Q: What does r²SCAN give for tetragonal CaZnGa2Al (I-4m2)?
A: The unscreened plasma energy of free electrons is 5.04 eV, the least unscreened plasma energy over polarisations is 3.39 eV, the lowest plasmon is 13.69 eV, the sunlight absorbed by an opaque piece is 44 %, the daylight through a 10 nm film is 15 % and the width of hyperbolic range is 0.38 eV.

Task: estimate the r²SCAN+rVV10 result for rhombohedral Ba5La3S8 (R-3m).
Answer: states at the Fermi level 0.36 per eV per atom

Q: What does r²SCAN give for CaCo2In3 (Cmcm)?
A: The volume is 20 Å³ per atom.

Q: What does r²SCAN+U give for hexagonal cerous phosphate (P6222)?
A: The nearest neighbours (P–O) is 1.54 Å and the nearest neighbours (Ce–O) is 2.44 Å.

Q: What does r²SCAN give for tetragonal Sr2Ni3GaGe4 (P-4m2)?
A: The formation energy is -0.5 eV per atom.

Task: estimate the r²SCAN result for tetragonal YAgGe2 (P4/mmm).
Answer: unscreened plasma energy of free electrons 6.17 eV, least unscreened plasma energy over polarisations 6.10 eV, lowest plasmon 14.82 eV, plasmonic quality −ε1/ε2 at 633 nm 0.76, sunlight absorbed by an opaque piece 28 % and daylight through a 10 nm film 25 %

Q: What does r²SCAN give for trigonal HfNi2P2 (P-3m1)?
A: The states at the Fermi level per eV per atom of its element (Hf 5d) is 0.47, the states at the Fermi level per eV per atom of its element (Ni 3d) is 0.62 and the states at the Fermi level per eV per atom of its element (P 3p) is 0.32.

Q: What does r²SCAN give for monoclinic V3Se4 (C2/m)?
A: The elastic constant (C11) is 140 GPa, the elastic constant (C12) is 36.8 GPa, the elastic constant (C13) is 38.3 GPa, the elastic constant (C22) is 124 GPa, the elastic constant (C23) is 43.3 GPa and the elastic constant (C33) is 152 GPa.

Task: estimate the r²SCAN+rVV10 result for tetragonal CdSiSb2 (I-42d).
Answer: theoretical band gap 0.7 eV

Q: What does r²SCAN+rVV10 give for monoclinic Cs3PrY2Se6 (C2/m)?
A: The electron mass (along a) is 0.45 m_e, the electron mass (along b) is 0.45 m_e and the electron mass (normal to the ab plane) is 0.59 m_e.

Q: What does r²SCAN give for trigonal Ta3V8In (P3m1)?
A: The formation energy is 0.0 eV per atom.

Q: What does r²SCAN give for triclinic Li3NpV2Se6 (P-1)?
A: The electron mass (at 16° from b) is 12 m_e and the electron mass (at 8° from the normal to the bc plane) is 15 m_e.